Simulation summary

We ran PBEsol on a substitutional Cu impurity at the Mn site in MnAu (No. 221) (1/16 substitution) (remark: not the ground state) and found that its substitutional energy is -0.29 eV.

When a substitutional Hf impurity at the Zr site in Zn4ZrSb2As2 (No. 123) (1/4 substitution) is calculated with r2SCAN+rVV10 (remark: doubtful: it includes the strain energy of another functional's geometry), the substitutional energy is 0.42 eV.

We ran r2SCAN+rVV10 on N substituting for S in 2H-SnS2 (P-3m1) (under +1.6% of biaxial strain in the (0001) plane, 1 in 18) and found that its substitutional energy is 3.03 eV.

We ran MACE-MPA-0 (machine-learned potential) on a substitutional I impurity at the S site (next to 3 Zr) in ZrMoS4 (No. 187) (-1.6% (0001) epitaxial strain, dopant fraction 1/16) (remark: doubtful: it includes the strain energy of another functional's geometry) and found that its substitutional energy is 0.13 eV.

We ran PBEsol on a substitutional Bi impurity at the Te site in MgCdTe2 (No. 115) (1/16 substitution) and found that its substitutional energy is 2.29 eV.

We ran PW91 on Se substituting for P in Li2GaPTe (P4/mmm) (1 in 5) (remark: doubtful: it includes the strain energy of another functional's geometry) and found that its substitutional energy is -0.86 eV.

We ran PBE on Be substituting for Ga (next to 3 As and 1 P) in Ga5PAs4 (I-4) (1 in 15) (remark: doubtful) and found that its substitutional energy is 0.75 eV.

When a substitutional As impurity at the Si site in epsilon-iron monosilicide (No. 198) (1/16 substitution) is calculated with PBEsol (remark: doubtful), the substitutional energy is 1.22 eV.

We ran PBEsol on a substitutional Cd impurity at the Al site in LaNi4Al (No. 187) (1/6 substitution) and found that its substitutional energy is 1.46 eV.

We ran r²SCAN on Sb substituting for Si in Pt4GeSi (C2/m) (1 in 4) (remark: doubtful: it includes the strain energy of another functional's geometry) and found that its substitutional energy is 1.78 eV.

We ran optB88-vdW on Zr substituting for Sc in Sc2Ge2S5 (P-3m1) (1 in 8) (remark: doubtful: it includes the strain energy of another functional's geometry) and found that its substitutional energy is 1.38 eV.

When a substitutional Se impurity at the N site (site 4 of 8) in GeSi2N4 (No. 6) (1/16 substitution) is calculated with PBE+D3(BJ) (remark: doubtful: it includes the strain energy of another functional's geometry), the substitutional energy is 5.46 eV.